When As2 Cd1 (tetragonal, I4122) is measured, the band gap is 1.0 eV. PBEsol gives As2 Cd1 (P2_1/c, #14) a computed band gap of 0.0 eV.
HSE06 predicts that Sc2AsTe (C2/m) has a computed band gap of 0.0 eV.
HSE06 gives a (100) film of Ag1 F5 K1 (thickness: approx. 13 Å, indexing: ordered cell, substitution: Cl for outermost F) a computed band gap of 0.0 eV.
HISS gives the (110) face of Al4 Co1 Ir5 (P4/mmm, #123) (8.4 Å thick film) a computed band gap of 0.0 eV.
HSE12s predicts that the (001) face of Ga6 Pd1 Ru5 (Immm, #71) (19.1 Å thick film) has a computed band gap of 0.0 eV.
N12-SX gives the (11-20) face of F6 Hf1 Rb2 (P-3m1, #164) (9.1 Å thick film) a computed band gap of 7.9 eV.
optPBE-vdW gives B1 PuSb a computed band gap of 0.0 eV.
HSE06 predicts that the (010) surface of Ir5RhAl6 (Cmmm) (6.3 Å film) has a computed band gap of 0.0 eV.
r2SCAN predicts that Ga2 Ru1 Sc6 (P-62m, #189) has a computed band gap of 0.0 eV.
HSE06 gives the (010) face of As2 Ga2 In1 Sb1 (Cm, #8) (10.5 Å thick film) a computed band gap of 1.3 eV.
SG4 predicts that Al6 Co3 Cu2 Ni1 (Pm, #6) has a computed band gap of 0.0 eV.
HSE06 gives a (001) film of Au4 In3 Pd2 (film thickness ~8 Å, plane indexed on the ordered lattice) a computed band gap of 0.0 eV.